Task: estimate the r²SCAN result for an As-for-In substitution (AsIn) in AgInSe2 (R-3m) (1/7 substitution).
Answer: substitution energy E_sub 1.33 eV

Task: estimate the TM result for a neutral O interstitial (O_i) in InGa2AlO6 (R-3) (relative to the pure elements, supercell of 40 atoms) (remark: doubtful: it includes the strain energy of another functional's geometry).
Answer: ΔEf 1.62 eV

Q: What does r2SCAN+rVV10 give for a Ti-for-Se substitution (TiSe) (site 2 of 2) in β-SeO2 (Pmc21) (1/8 substitution)?
A: The theoretical maximum gap around the Fermi energy is 3.418 eV and the theoretical energy gap between occupied and unoccupied states is 3.418 eV.

Task: estimate the mBEEF result for a sheet of Mo2SSe2Te (remark: doubtful).
Answer: ionization energy 5.26 eV

Q: What does HSE06 give for Sr3CaRh2Ag2N2 (Fmmm)?
A: The electronic density of states near the Fermi level (within about 0.4 eV) is 0.339 states/eV per atom, the G_VRH is 36.11 GPa, the Young's modulus (Voigt–Reuss–Hill average) is 92.11 GPa, the formation energy referenced to the P4/mmm phases of Ca2RhAgN and Sr2RhAgN is 10.75 meV/atom, the Poisson's ratio (Hill) is 0.275 and the polycrystalline longitudinal sound velocity is 4.493 km/s.

Q: What does PET-OMAD-S (machine-learned potential) give for a (010)-oriented surface of Hf2Nb2CN2 (Imm2) (thickness t = 6.7 Å)?
A: The surface formation energy is 1.71 J/m^2.

Task: estimate the r²SCAN result for Nb8Co (I4/mmm).
Answer: crystallographic density Dx 8.651 g/cc, avg. NN distance rNN 2.765 angstrom, lattice parameter a 9.675 angstrom, c-axis length 3.290 angstrom and average distance from Nb to its 14 nearest neighbors 3.005 angstrom

Q: What does r²SCAN give for CaCuPtO4 (Imma)?
A: The max. atomic spin moment ms is 0.613 Bohr magnetons.